Simulation summary

## Cu3As4O6F6 [I23]
r2SCAN+U results
mean Bader basin volume (Cu): 8.6 Å³
mean Bader basin volume (As): 16.5 Å³
mean Bader basin volume (O): 13.3 Å³
mean Bader basin volume (F): 14.2 Å³

## rhombohedral Ba2PtGaO6 [No. 166]
r2SCAN results
magnetisation: 0.086 T
spin polarisation at Fermi level: -99 %

## triclinic C12H10O4S2 [No. 2]
r2SCAN+rVV10 results
electrons per atom (filled shells, C 2p): 2.6
band centre from the valence band top (filled shells, C 2p): -5.29 eV
electrons per atom (filled shells, H 1s): 0.7
band centre from the valence band top (filled shells, H 1s): -5.81 eV
electrons per atom (filled shells, O 2p): 4.4
band centre from the valence band top (filled shells, O 2p): -4.08 eV

## NiTeSe [Cm]
r2SCAN+rVV10 results
absorption of a small sphere in water (400 to 700 nm): 19 μm²/μm³
absorption of a small sphere in water (700 to 1350 nm): 4.4 μm²/μm³

## Rb4Hf5O12 [P-3m1]
r2SCAN results
cohesive energy with spin-orbit coupling: 6.39 eV/atom

## tetragonal CaGe2P2 [No. 105]
r2SCAN results
electron mass (in the ab plane): 0.30 m_e
electron mass (along c): 3.0 m_e

## orthorhombic Mg3Pt5 [No. 65]
r2SCAN results
mean Bader basin volume (Mg): 5.1 Å³
mean Bader basin volume (Pt): 21.5 Å³

## orthorhombic Y2CuSn4 [No. 38]
r2SCAN results
colour CIELAB (L*): 79
colour CIELAB (a*): 0.00
colour CIELAB (b*): 2
colour CIELAB (C*): 2